DFT results

Crystal; Symmetry; Theory; Result
triclinic C20H14SSe; P-1, #2; r2SCAN+rVV10; "effective hole mass m_h parallel to [101] 3.2 m0; m_h* (14° from b*) 17 m0"
Li2VF5; C2/c; r2SCAN+U; m* of holes at 3° from the a-axis 26 m0
trigonal TaNbVO6; P-31c, #163; r2SCAN+U; "m* of holes parallel to the (001) plane 8.3 m0; c-axis hole effective mass 11 m0"
triclinic Gd5Y11O24; P1, #1; r²SCAN; "hole effective mass at 11° from [101] 4.6 m0; hole effective mass at 3° from [110] 6.5 m0; hole effective mass at 11° from [011] 11 m0"